| Formula | System | Method | Remark | Result |
|---|---|---|---|---|
| α-cristobalite SiO2(101) with 4.9 single silanols per nm² | gain peak (mostly the antisymmetric C-H stretch of CH3 bonded to In) in the infrared difference spectrum (after less before, reacting groups only, field normal to the surface, 20 cm-1 line width) of the step O-SiMe3* + InMe3 → O-InMe2* + SiMe4 (earlier: SiMe3(NMe2) binds at O-H and loses NMe2 as HNMe2), 1.6 nm² cell | r2SCAN+rVV10 | such values missed their lab check in r2SCAN+rVV10; the product may have lower forms | harmonic vibrational frequency 3128 1/cm |
| Si(111) with an adlayer of H | band of the bend of GeH bonded to three Si (4 modes per cell) at the reacting site before the step H* + H* → H2(g) (at two neighbouring top atoms (Ge-H and Ge-H)), slab model with a cell area of 1.2 nm² | GGA-PBEsol | - | intensity-weighted band centre (harmonic) 549 1/cm |